Calculated properties

Compound & System & Method & Remark & Mean nearest-neighbor distance of Re [Å] & Shortest nearest-neighbor distance of Re [Å] & Longest nearest-neighbor distance of Re [Å] & Displacement of Re from the lattice site [Å] & Magnetic moment per dopant [μB] & Mean nearest-neighbor distance of the replaced atom in the undoped host [Å] \\
\hline
β-Ga2O3 (C2/m) with Re on 4.17% of the Ga sites (1.6×10²¹ cm⁻³) & periodic array of neutral dopants, site beside 6 O, at the undoped r2SCAN lattice, site symmetry m & DFT-r2SCAN & not checked against measurements & 2.067 & 2.019 & 2.117 & 0.04 & 2.19 & 1.998 \\